Calculated properties

crystal; symmetry; system; method; calculated band gap [eV]
In4AlP4Sb; I-4; (100) surface, 4.7 Å film; DFT-PBEsol; 0.00